Computed values

According to PBE, substitutional S on the N site (site 1 of 2) in rhombohedral Li16N8Nb2O in R-3 (on 1 of 8 sublattice sites) has a theoretical widest gap near the Fermi level of 2.513 eV and a theoretical gap between filled and empty levels of 0.309 eV. According to SevenNet-0 (machine-learned potential), monoclinic Co3GeNiSi in Pm has a bulk modulus of 174 GPa. According to PET-OMAD-S (machine-learned potential), tetragonal Cl5K2Na3 in I4/mmm has a bulk modulus of 21 GPa. At the RPBE level, a monoclinic GeO4Si(001) slab in C2 (19.0 Å thick layer) shows a theoretical band gap of 3.37 eV. At the RPBE level, the (10-11) surface of hexagonal Na3Sb in P63/mmc (8.3 Å film) shows an electron affinity of 2.28 eV. Measurements on Na3Sb (hexagonal, P63/mmc) find an electron affinity of 2.5 eV (n-type photocathode). According to vdW-DF, Ag substituting for Fe in CdI2-type FeBr2 in P-3m1 (11.1% Ag) has a net spin moment of the cell of 33 μB and a largest spin moment on one atom of 3.535 μB. At the PBEsol level, a (100)-oriented surface of orthorhombic zirconium germanate (ZrGeO4) in Cmmm (6.5 Å thick layer) shows an ionization potential of 7.96 eV. According to LDA, ilmenite CdSnO3 in R-3 has a formation energy of -1.60 eV per atom. At the HSE06@PBE level, triclinic BCs4Ga3Se12 in P1 shows a theoretical band gap of 2.57 eV. At the PBEsol level, monoclinic Cd6SSe4Te in Cm shows a density of 5.572 g/cm³, a mean distance to the nearest neighbour of 2.615 Å, a lattice constant a of 22.46 Å, a lattice constant b of 4.326 Å, a lattice constant c of 7.055 Å and a β of the conventional cell of 90.10 °. At the MACE-MPA-0 (machine-learned potential) level, Ge2SnSiO8 in P1 shows a volume of 18.1 Å³ per atom. According to MACE-MPA-0+D3(BJ) (machine-learned potential), rhombohedral BiSbSeTe2 in R3m has an elastic constant C44 of 24.99 GPa and a Poisson's ratio (Hill average) of 0.281.